## Sr3Au4Sn2 [C2/m]
DFT (r2SCAN) results
calculated band gap: 0.00 eV

## Rb2TiF8 [C2/m]
DFT (r2SCAN) results
calculated band gap: 3.40 eV